Calculated properties

Calculations on Ni3Sn (P63/mmc) (+1.6% biaxial strain in the (10-10) plane, other dimensions held) with r2SCAN (remark: without LO-TO splitting) yield a highest Γ-point phonon frequency of 249 cm-1. Calculations on GaIn2As3 (I-4m2) with r2SCAN (remark: without LO-TO splitting) yield a highest Γ-point phonon frequency of 245 cm-1. Calculations on NiV (Cmmm) with vdW-DF2 (remark: without LO-TO splitting) yield a highest Γ-point phonon frequency of 264 cm-1. Calculations on Ir2CoTa (I-4m2) with PET-OMat-S (machine-learned potential) (remark: without LO-TO splitting) yield a highest Γ-point phonon frequency of 179 cm-1. With PBEsol, we obtain for ScLiS2 (R3m) (remark: without LO-TO splitting) a highest Γ-point phonon frequency of 455 cm-1. With HSE06+D3, we obtain for GaClBrI (P21/m) (remark: without LO-TO splitting) a highest Γ-point phonon frequency of 409 cm-1. Calculations on ordered In0.75Al0.25P0.5As0.5 (P3m1) with PBEsol (remark: without LO-TO splitting) yield a highest Γ-point phonon frequency of 364 cm-1. With PBEsol, we obtain for ordered In0.5Al0.5Te (I4/mcm) (remark: without LO-TO splitting) a highest Γ-point phonon frequency of 329 cm-1.